{"compound": "β-silicon nitride", "space_group": "P63/m", "system": "P_Si center, defect charge -1, off-center P resembling an interstitial next to a vacancy, scattering by free carriers excluded, 1e20 defects per cm³, mean over crystal directions", "method": "r²SCAN + T-matrix and Boltzmann transport", "remark": "this method missed its lab check on dopants that give free carriers; the defect's scattering is probably a little low; this method makes the pure crystal's conductivity far too high", "additional thermal resistivity at 300 K [m K/kW]": 3.9}